First-principles data

InSnSb (F-43m, #216) by PET-OMat-S (machine-learned potential) → lowest q = 0 optical phonon frequency ν_opt (minus sign if imaginary) 55.67 cm-1
Pb3CdS2Se2 (R3m, #160), -1.5% uniaxial deformation along [11-20] by r²SCAN → lowest q = 0 optical phonon frequency ν_opt (minus sign if imaginary) 35.74 cm-1